compound; space group; case; method; remark; result
Cu4Al; P21/m; -; TM; -; calculated band gap 0.0 eV
CaRuBN; P4/nmm; O_N, sublattice concentration 1/8; DFT-r2SCAN; -; density of states within about 0.4 eV of the Fermi level 0.454 states/eV per atom
ScHf2Zr3N6; C2/m; (010) surface, 4.8 Å film; r2SCAN+SOC; -; density of states within about 0.2 eV of the Fermi level 0.570 states/eV per atom
FeCuO3; R-3; neutral Fe interstitial, 40-atom cell; DFT-PBEsol; "not the ground state; doubtful: the moment doesn't fit the electron count, so bands are partly filled on this k-mesh"; calculated gap between filled and empty levels 0.000 eV